First-principles data

Q: What does HSE06 ΔSCF on r²SCAN geometries give for the (Se<sub>Si</sub>–Sb<sub>Si</sub>) defect complex in c-silicon (charge +1, atom: Sb with 3 Si at 2.55 Å, part of the defect) (remark: such values missed their lab check, which had only other elements; one k-point can split like atoms by about 0.3 eV)?
A: The Sb 3d core-level binding energy shift relative to substitutional Sb on the Si site in charge state +1 is -0.97 eV.

Task: estimate the PBEsol ΔSCF on r²SCAN+rVV10 geometries result for an O atom (bonded to O and 2 Mg of the surface) of adsorbed atomic O on clean MgO(100) surface (coverage = 0.71/nm2) (remark: not checked against measurements; less sure, as electrons probably drifted into a level that the hole pulls down).
Answer: O 1s chemical shift referenced to the oxygen atom bonded to 2 H in the free H<sub>2</sub>O molecule -4.26 eV

Q: What does DD-PBE0 on HSE06 geometries give for the (Va<sub>Ga</sub>–O<sub>N</sub>) defect complex in alpha-gallium nitride (charge 0, spin 1, about Cs symmetry, nucleus: Ga with 4 N at 1.92 to 1.95 Å, 1.92 Å from the atom with the most spin, mean of 2 alike, the higher in isotropic coupling's size of 2 such) (remark: the ground state is unsure)?
A: The C<sub>Q</sub>(⁶⁹Ga) is 11.0 MHz and the N↑ − N↓ in the atom's Voronoi cell is -0.005 electrons.

Task: estimate the r²SCAN+rVV10 result for TiF<sub>4</sub>/fluorinated m-HfO<sub>2</sub>(-111) (18.3 F nm⁻²) (molecular adsorbate, areal density 0.76 nm⁻²) (remark: the surface is metastable, as it has a lower form; a bond of the surface opens).
Answer: distortion energy of the surface on adsorption 0.72 eV, adsorbate contribution to the deformation energy 0.77 eV, interaction energy of adsorbate and substrate frozen in their adsorbed geometries -2.52 eV, non-local dispersion part of the adsorption energy -0.31 eV, adsorption-induced change in zero-point energy 0.04 eV and harmonic wavenumber of the highest-frequency adsorbate mode 813 1/cm

Task: estimate the LAK on r²SCAN geometries result for an O atom (bonded to 2 In and 2 Ga; 2.74 Å from the defect) at interstitial H (charge +1; as a hydroxyl; nearest metals In at 2.6 Å, In at 2.6 Å, Zn at 2.8 Å, Ga at 3.0 Å and Ga at 3.0 Å) in low-density a-InGaZnO<sub>4</sub> model with ρ = 5.53 g·cm⁻³ (remark: such values missed their lab check; a learned potential made the glass; the sign means little, as η is near 1).
Answer: NQCC C_Q for ¹⁷O 2.47 MHz

Task: estimate the rev-vdW-DF2 result for CCCCC/IrSi(011), Si-terminated, axes b < a < c.
Answer: shortest C-Si distance (adsorbate C, surface Si) 1.82 Å, shortest C-Ir distance (adsorbate C, surface Ir) 2.27 Å and longest C-C bond length in the adsorbate 1.38 Å

Q: What does a collision-limit estimate on ωB97M-V//PBE0-D3(BJ) give for the gas-phase reaction BH3(PH3) → BH3 + PH3 (remark: not checked against measurements)?
A: The log10 k<sub>∞</sub> (s⁻¹), upper bound, 200 °C is 7.0, the log10 k<sub>∞</sub> (s⁻¹), upper bound, 300 °C is 8.7 and the log10 k<sub>∞</sub> (s⁻¹), upper bound, 400 °C is 9.9.

Q: What does scalar-relativistic ωB97M-V give for an isolated pair of neutral Sr and Au atoms (lowest electronic state found, relative to the separate atoms) (remark: not checked against measurements)?
A: The interatomic potential at 0.8 Å is 662.9 eV, the interatomic potential at 0.9 Å is 404.5 eV, the interatomic potential at 1 Å is 250.7 eV, the interatomic potential at 1.1 Å is 158.3 eV, the interatomic potential at 1.2 Å is 101.6 eV and the interatomic potential at 1.3 Å is 65.88 eV.